First-principles data

aqueous [Bi(C2H5O7P2)(OH)(H2O)4]⁻ ion, distorted pentagonal bipyramidal, singlet, ligand bound by 2 phosphoryl O, protonated at alcohol O and phosphoryl O; ligand, in any protonation state: 1-hydroxyethane-1,1-diphosphonate / B3LYP-D4/C-PCM with no outer waters / shortest bond length from Bi to the ligand's phosphoryl O: 2.259 Å / longest bond length from Bi to the ligand's phosphoryl O: 2.310 Å / Bi–O distance to the hydroxido ligand: 2.147 Å / shortest Bi–O(aqua) bond length: 2.634 Å / largest Bi–Ow bond distance: 2.888 Å